Simulation summary

1. sulvanite-type copper vanadium selenide, substitutional chlorine impurity at the selenium site (Cl_Se), 1 in 16: MACE-MPA-0 (machine-learned potential) substitution energy -0.06 eV
2. A15 Ti3Ir (Pm-3n), Fe substituting for Ir, 1 in 8: SevenNet-0 (machine-learned potential) substitution energy 1.89 eV
3. kesterite-type CZTS, substitutional vanadium impurity at the tin site, 1 in 4: DFT (r2SCAN) substitution energy -1.20 eV
4. AlSe (P-6m2), P substituting for Se (site 2 of 2), 1 in 16: r2SCAN+D3(BJ) substitution energy 1.76 eV
5. Al2GeSiO7 (Cm), Sb substituting for Si, 1 in 4: DFT (r2SCAN) substitution energy 7.39 eV
6. LiPd₂Sn (#225), substitutional cobalt impurity at the palladium site (Co_Pd), 1 in 16: DFT (r2SCAN) substitution energy 1.25 eV
7. SnSi₂Ge₃ (#156), substitutional aluminum impurity at the tin site (Al_Sn), 1 in 4: SevenNet-0 (machine-learned potential) substitution energy -0.43 eV
8. SnSi₃Ge₄ (#156), substitutional aluminum impurity at the tin site (Al_Sn), 1 in 4: DFT (r2SCAN) (remark: doubtful: it includes the strain energy of another functional's geometry) substitution energy -0.42 eV
9. HfCoNiSi₂ (#119), substitutional gallium impurity at the silicon site (Ga_Si), 1 in 10: PET-OMat-S (machine-learned potential) substitution energy 1.06 eV
10. Mg₂Mn₃AlSe₈ (#166), substitutional gallium impurity at the magnesium site (Ga_Mg), 1 in 4: DFT-PBEsol substitution energy 1.17 eV
11. Ga2AlP2Sb (P3m1), Ge substituting for P (next to 1 Al and 3 Ga), 1 in 8: DFT-PBEsol (remark: doubtful: it includes the strain energy of another functional's geometry) substitution energy 0.98 eV
12. CaPd₅ (#191), substitutional cadmium impurity at the calcium site (Cd_Ca), 1 in 6: DFT-PBE (remark: doubtful: it includes the strain energy of another functional's geometry) substitution energy 2.30 eV